Simulation summary

r²SCAN+U predicts that InGaVF6 (P312) has an electric field gradient (EFG) V_zz at fluorine nuclei of 7.65 ×10²¹ V/m² and an EFG asymmetry (F) of 0.83.